Calculated properties

We ran r2SCAN shifted to the HSE06 gap on monoclinic Na₂Cu(CO₃)(SO₄) (space group P2₁/m, No. 11) and found that its refractive index n (λ → ∞) is 1.56, its electronic dielectric constant is 2.44, its RI at 589 nm is 1.58, its long-wavelength birefringence is 0.178, its birefringence value (Δn) at λ = 589 nm is 0.200 and its Abbe number (ν_d) is 43.
We ran r2SCAN shifted to the HSE06 gap on tetragonal LuCmV₂O₈ (space group I-4m2, No. 119) and found that its refractive index n (λ → ∞) is 2.06, its electronic dielectric constant is 4.26, its RI at 589 nm is 2.12, its long-wavelength birefringence is 0.146, its birefringence value (Δn) at λ = 589 nm is 0.156 and its Abbe number (ν_d) is 29.
When cubic K₄BaNp₃O₁₂ (space group Im-3m, No. 229) is calculated with r2SCAN shifted to the HSE06 gap, the refractive index n (λ → ∞) is 1.97, the electronic dielectric constant is 3.88, the RI at 589 nm is 2.03, the Abbe number (ν_d) is 22, the direct optical absorption onset E_onset at 1 μm⁻¹ is 4.12 eV and the theoretical offset of the absorption onset above the band gap is 0.57 eV.
We ran r2SCAN+rVV10 shifted to the HSE06 gap on triclinic C₂₆H₂₀Mn₂N₄O₁₂P₂ (space group P-1, No. 2) and found that its refractive index n (λ → ∞) is 1.76, its electronic dielectric constant is 3.09, its RI at 589 nm is 1.80, its long-wavelength birefringence is 0.401, its birefringence value (Δn) at λ = 589 nm is 0.455 and its Abbe number (ν_d) is 22.
When orthorhombic CeAcTaN₄ (space group Cmcm, No. 63) is calculated with r2SCAN shifted to the HSE06 gap, the refractive index n (λ → ∞) is 3.23, the electronic dielectric constant is 10.5, the RI at 589 nm is 3.69, the long-wavelength birefringence is 0.135, the birefringence value (Δn) at λ = 589 nm is 0.679 and the direct optical absorption onset E_onset at 1 μm⁻¹ is 1.28 eV.
When tetragonal AgBePO₄ (space group I-4, No. 82) is calculated with r2SCAN shifted to the HSE06 gap, the refractive index n (λ → ∞) is 1.67, the electronic dielectric constant is 2.79, the RI at 589 nm is 1.69, the long-wavelength birefringence is 0.003, the birefringence value (Δn) at λ = 589 nm is 0.003 and the Abbe number (ν_d) is 68.
When K3CaMg2F9 (space group P-3m1) is calculated with r2SCAN shifted to the HSE06 gap, the refractive index n (λ → ∞) is 1.41, the electronic dielectric constant is 1.99, the RI at 589 nm is 1.42, the long-wavelength birefringence is 0.002, the birefringence value (Δn) at λ = 589 nm is 0.002 and the Abbe number (ν_d) is 120.
When monoclinic RaTeO₃ (space group P2₁/m, No. 11) is calculated with r2SCAN shifted to the HSE06 gap, the refractive index n (λ → ∞) is 1.91, the electronic dielectric constant is 3.65, the RI at 589 nm is 1.96, the long-wavelength birefringence is 0.125, the birefringence value (Δn) at λ = 589 nm is 0.143 and the Abbe number (ν_d) is 27.
When C7H6MnN4O2 (space group P21/c) is calculated with r2SCAN+rVV10 shifted to the HSE06 gap, the refractive index n (λ → ∞) is 1.92, the electronic dielectric constant is 3.70, the RI at 589 nm is 2.00, the long-wavelength birefringence is 0.181, the birefringence value (Δn) at λ = 589 nm is 0.218 and the Abbe number (ν_d) is 16.
We ran r2SCAN+rVV10 shifted to the HSE06 gap on triclinic Zr₂Te₄O₁₁Cl₂ (space group P-1, No. 2) and found that its refractive index n (λ → ∞) is 2.07, its electronic dielectric constant is 4.29, its RI at 589 nm is 2.14, its long-wavelength birefringence is 0.182, its birefringence value (Δn) at λ = 589 nm is 0.210 and its Abbe number (ν_d) is 23.
When rhombohedral Gd₆OsO₁₂ (space group R-3, No. 148) is calculated with r2SCAN shifted to the HSE06 gap, the refractive index n (λ → ∞) is 2.23, the electronic dielectric constant is 4.95, the RI at 589 nm is 2.25, the long-wavelength birefringence is 0.152, the birefringence value (Δn) at λ = 589 nm is 0.181 and the direct optical absorption onset E_onset at 1 μm⁻¹ is 1.42 eV.
When Cu2CdTe3O8Cl2 (space group P2/c) is calculated with r2SCAN+rVV10 shifted to the HSE06 gap, the refractive index n (λ → ∞) is 1.98, the electronic dielectric constant is 3.90, the RI at 589 nm is 2.02, the long-wavelength birefringence is 0.121, the birefringence value (Δn) at λ = 589 nm is 0.140 and the Abbe number (ν_d) is 28.
When triclinic C₈H₁₈Cl₄Si₂ (space group P-1, No. 2) is calculated with r2SCAN+rVV10 shifted to the HSE06 gap, the refractive index n (λ → ∞) is 1.66, the electronic dielectric constant is 2.75, the RI at 589 nm is 1.68, the long-wavelength birefringence is 0.028, the birefringence value (Δn) at λ = 589 nm is 0.027 and the Abbe number (ν_d) is 45.
When Mg(HSeO3)2 (space group P21/c) is calculated with r2SCAN shifted to the HSE06 gap, the refractive index n (λ → ∞) is 1.75, the electronic dielectric constant is 3.07, the RI at 589 nm is 1.78, the long-wavelength birefringence is 0.087, the birefringence value (Δn) at λ = 589 nm is 0.095 and the Abbe number (ν_d) is 43.
We ran r2SCAN+U shifted to the HSE06 gap on monoclinic Sr₃LaCr₂Mo₂O₁₂ (space group Pm, No. 6) and found that its refractive index n (λ → ∞) is 2.53, its electronic dielectric constant is 6.39, its RI at 589 nm is 2.17, its long-wavelength birefringence is 0.106, its birefringence value (Δn) at λ = 589 nm is 0.054 and its direct optical absorption onset E_onset at 1 μm⁻¹ is 1.22 eV.
When monoclinic Rb₃PmTb₂Te₆ (space group C2/m, No. 12) is calculated with r2SCAN+rVV10 shifted to the HSE06 gap, the refractive index n (λ → ∞) is 2.48, the electronic dielectric constant is 6.14, the RI at 589 nm is 2.78, the long-wavelength birefringence is 0.161, the birefringence value (Δn) at λ = 589 nm is 0.296 and the direct optical absorption onset E_onset at 1 μm⁻¹ is 2.79 eV.